First-principles data

According to harmonic transition-state theory on optB88-vdW//rev-vdW-DF2, the reaction Sc(cyclo[CCHCHCHCH])(Me-amd)(Cp)* → Sc(Me-amd)(Cp)* + cyclo[CCHCHCHCH]* on Sc/Si-terminated ScSi(010) (axes c < a < b) (Me-amd: N,N'-dimethylacetamidinate) (remark: the same calculation in rev-vdW-DF2 missed its lab check on barriers; an adsorbate's ring lies on the surface, and has nearly left its metal; the saddle is mainly another motion than the bond's breaking) has a log10 of the forward rate coefficient in s⁻¹ at 200 °C of 10.8, a log10 of the forward rate coefficient in s⁻¹ at 300 °C of 11.2 and a log10 of the forward rate coefficient in s⁻¹ at 400 °C of 11.5. According to DFT-r2SCAN, a Ga atom (neighbours O at 1.86, 1.91, 1.91 and 1.92 Å; nearest metal Ga at 2.82 Å; 1.78 Å from the defect) at an O vacancy with one H 2.9 Å away (charge 0; as H on metal; the missing O was bonded to 3 Ga; the metals nearest to the vacant site are Ga at 1.4 Å, Ga at 1.8 Å, Ga at 2.6 Å, Ga at 3.4 Å and Ga at 3.5 Å) in Ga2O3 in the amorphous phase (remark: not checked against measurements; a learned potential made the glass; this method's Ga and In couplings were 30 to 70% too small in two measured radicals; the isotropic part lacks core polarization; this form is never the stable one in HSE06) has a Fermi contact term of the ⁶⁹Ga nucleus of 340 MHz, a smallest-magnitude ⁶⁹Ga A-tensor principal value of 308 MHz, a principal ⁶⁹Ga HFCC (middle in magnitude) of 317 MHz and a ⁶⁹Ga hyperfine principal value (largest in magnitude) of 396 MHz. According to HSE06-D3(BJ)//r²SCAN+rVV10, the reaction O-SiMe2(OMe)* + H2O → O-SiMe2(OH)* + MeOH (co-reactant's ligand exchange; following O-H* + SiMe2(OMe)2 → O-SiMe2(OMe)* + MeOH; the grafted Si is bonded to one O of the surface) on α-cristobalite SiO2(101) with 4.9 single silanols per nm² (1.63 nm² cell) has a computed HOMO–LUMO gap of the thin slab before reaction (including surface states) of 7.08 eV, a position of the slab's highest filled level on the vacuum scale prior to the reaction step of -8.10 eV, an E_LUMO − E_vac of the slab before reaction of -1.01 eV, a computed thin-slab band gap with surface states for the activated complex of 6.04 eV, a computed thin-slab band gap with surface states for the product surface after any gaseous product has desorbed of 7.06 eV and an E_HOMO − E_vac of the slab after the reaction step with any gaseous product removed of -8.26 eV. According to RPBE on rescaled rev-vdW-DF2 geometries, In in place of one Ti atom 4.2 Å below the Si-terminated C49-TiSi2(021) surface (axes a < c < b) (remark: the same calculation in rev-vdW-DF2 missed its lab check on pure metals; the real surface would probably be partly covered by its own adatoms) has an E_subst for In replacing Ti, with μ(In) = E(InH3, gas) − (3/2)E(H2, gas) and μ(Ti) = E(solid Ti) per atom of 3.45 eV. At the optB88-vdW//rev-vdW-DF2 level, CH3O on the methylcyclopentadienyl-modified Ir(211) slab (initial MeCp surface density 1.6 per nm²) (1.82 nm² surface supercell) (remark: the same calculation in rev-vdW-DF2 missed its lab check on clean surfaces; the clean surface's cell may differ in width) shows a ΔE_ads relative to the clean surface (positive = weaker adsorption) of 0.11 eV. According to DD-PBE0 on r²SCAN geometries, an Al atom dissolved interstitially in amorphous La2Hf2O7 (lowest-energy site per supercell, averaged over supercells) (remark: not checked against measurements; a learned potential made the glass; charge or spin leaves the guest in some cells; a charge between them is left out, as it didn't stay on the guest) has a (3+/1+) thermodynamic transition level above the valence band edge of 4.59 eV. According to DD-PBE0 on HSE06 geometries, the C_Si-Mg_Si complex in 4H-SiC in P63mc, #186 (4H polytype, charge 0, spin 1, on the hexagonal site of Si and the quasi-cubic site of Si, about C1 symmetry, nucleus: Si with 4 C at 1.86 to 1.89 Å, 1.86 Å from the atom with the most spin) (remark: the ground state is unsure) has a spin density integrated over the atom's Voronoi cell of 0.009 electrons. At the r²SCAN with half a core hole level, an O atom (neighbours Zn at 1.86 Å (which has 4 O), Zn at 1.89 Å (4 O), Zn at 1.89 Å (4 O)) in amorphous In-Ga-Zn oxide (In:Ga:Zn = 1:3:6) (defect-free, quenched sample 7, 1 eV broadening, energy scale calibrated to ZnO's measured peak) (remark: such values missed their lab check; a learned potential made the glass) shows a X-ray absorption onset E_onset at the O K edge (0.25 Mb criterion) of 531.56 eV, a center of gravity of the O K-edge absorption from 528 to 548 eV of 539.01 eV, an energy of the 1st of 5 peaks in the oxygen K-edge X-ray absorption spectrum of 533.5 eV, an energy of the 2nd of 5 peaks in the O K-edge XANES of 536.3 eV, an O K-edge absorption peak energy (3rd of 5 peaks) of 537.9 eV and an energy position of peak 4 of 5 in the O K-edge X-ray absorption near-edge structure of 541.9 eV. According to r²SCAN+rVV10, a surface O atom (bonded to Si, and to Zr of the adsorbate; level with the adsorbate-free surface's top heavy atom) beside reacted Zr(NMe2)4 (turned into C8H25N4Zr (with H from the slab, on O)) on Si0.5Ge0.5(100), with OH on each dimer's Si and H on its Ge, on alternate sides of the row (coverage 0.82 per nm²) (remark: one random arrangement of the alloy; other products may be lower) has a d(O–Si) of 1.62 angstrom and a d(O–Zr_ads) of 2.03 angstrom. According to HSE06 on r²SCAN geometries, a Ga atom (bonded to 5 O; 2.54 Å from the defect) at interstitial H (charge -1; as H on metal; nearest metals Ga at 1.6 Å, Ga at 2.5 Å, Zn at 2.7 Å, Ga at 2.8 Å and Zn at 3.0 Å) in amorphous gallium zinc oxide with an atomic Ga:Zn ratio of 1:1 (remark: such values missed their lab check; a learned potential made the glass; usually not the lowest form at this charge; includes a lasting rearrangement of the glass) has a gallium-71 quadrupolar coupling C_Q of -10.5 MHz. At the r²SCAN molecular dynamics level, one impact of a neutral 50 eV Ar atom on a-Al2O3 with F (reconstructed) (normal incidence, impact parameters 0.41 Å to Al (1.6 Å deep) and 1.94 Å to O (0.8 Å deep), slab at 0 K, depth measured from the topmost host atom, positive inward) (remark: one trajectory, not a mean; a learned potential made the glass) shows a projectile depth at 32.6 fs of 0.84 angstrom, a projectile depth at 50.4 fs of 1.01 angstrom, a projectile depth at 151 fs of 0.74 angstrom, a projectile depth at 210 fs of -0.89 angstrom, a projectile depth at 261.6 fs of -2.48 angstrom and a projectile depth at 314.4 fs of -4.10 angstrom. At the DD-PBE0 level, interstitial hydrogen in amorphous indium silicon oxide (In:Si = 14:1) (E_F at CBM, ½H2 as reference state, 152-atom structure no. 5) (remark: a learned potential made the glass; not checked against measurements; includes a lasting rearrangement of the glass) shows a defect formation energy at the lowest-energy site (q = -1, OH beside two trapped electrons) of 0.16 eV.